compound  system  functional  remark  thermodynamic energy threshold E$_{thr}$ at 0 K [eV]
gas-phase dissociative electron attachment e⁻ + FeCpEt(CO)2 → FeCp(CO)2⁻ + C2H5  -  B2GP-PLYP-D3(BJ)//ωB97X-D3(BJ)  not checked against measurements; the double hybrid and the other functionals disagree  -0.70
gas-phase ion-pair formation e⁻ + Ni(allyl)(hfac) → Ni(hfac)⁻ + allyl⁺ + e⁻  hfac: hexafluoroacetylacetonato  PBE0-D3(BJ)//ωB97X-D3(BJ)  not checked against measurements; a ground state's spin is unsure  9.08
gas-phase ion-pair formation e⁻ + Pt(CO)3(NMe3) → Pt(CO)2(NMe3)⁻ (as loosely held pieces) + CO⁺ + e⁻  -  ωB97M-V//ωB97X-D3(BJ)  not checked against measurements  14.44
gas-phase dissociative electron attachment e⁻ + SiCl3(iPr-amd) → SiCl3⁻ + iPr-amd  iPr-amd: N,N'-diisopropylacetamidinato  r2SCAN-D4//ωB97X-D3(BJ)  not checked against measurements  1.20
gas-phase dissociative electron attachment e⁻ + TeMe(NHtBu) → Te(NHtBu)⁻ + CH3  -  ωB97M-V//ωB97X-D3(BJ)  not checked against measurements  0.57
gas-phase dissociative ionization e⁻ + Si(NH2)(OMe)3 → Si(OMe)3 + NH2⁺ + 2 e⁻  -  CCSD(T)//ωB97X-D3(BJ)  not checked against measurements  16.09
gas-phase ion-pair formation e⁻ + SiF(NMe2)2 → SiF(NMe2)⁺ + NMe2⁻ + e⁻  -  CCSD(T)//ωB97X-D3(BJ)  not checked against measurements  10.29
gas-phase ion-pair formation e⁻ + Zr(NMe2)3(OSiH3) → Zr(NMe2)3⁺ + SiH3O⁻ + e⁻  -  B2GP-PLYP-D3(BJ)//ωB97X-D3(BJ)  not checked against measurements  7.87
the gas-phase dissociative electron attachment e⁻ + GaCl2(hmds) → GaCl(hmds)⁻ + Cl  hmds: bis(trimethylsilyl)amido  ωB97M-V//ωB97X-D3(BJ)  not checked against measurements  1.64
gas-phase ion-pair formation e⁻ + Nb(vinyl)F4 → Nb(vinyl)F3⁺ (rearranged) + F⁻ + e⁻  -  CCSD(T)//ωB97X-D3(BJ)  not checked against measurements  9.46
the gas-phase dissociative ionization e⁻ + IrCp(NH3) → Ir(NH3)⁺ + Cp + 2 e⁻  -  CCSD(T)//ωB97X-D3(BJ)  not checked against measurements  10.57
reaction TiCl$_{3}$(NCO)(g) + e⁻ → TiCl$_{3}$(g) + NCO⁻(g)  -  CCSD(T)//ωB97X-D3(BJ)  not checked against measurements; some of this molecule's thresholds have a large triples correction  0.62
the gas-phase dissociative ionization e⁻ + Cu(acac)(C2Me2) → Cu(acac) + MeC≡CMe⁺ + 2 e⁻  C2Me2: 2-butyne, acac: acetylacetonato  ωB97M-V//ωB97X-D3(BJ)  not checked against measurements  10.75
gas-phase ion-pair formation e⁻ + Pt(MeCp)HMe2 → Pt(MeCp)HMe⁺ + CH3⁻ + e⁻  -  r2SCAN-D4//ωB97X-D3(BJ)  not checked against measurements  9.10
gas-phase dissociative electron attachment e⁻ + W(O)Et4 → W(O)Et3⁻ + C2H5  -  ωB97M-V//ωB97X-D3(BJ)  not checked against measurements  0.83
the gas-phase dissociative electron attachment e⁻ + As(NEtMe)2(OH) → As(NEtMe)(OH) + NEtMe⁻  -  ωB97M-V//ωB97X-D3(BJ)  not checked against measurements  1.99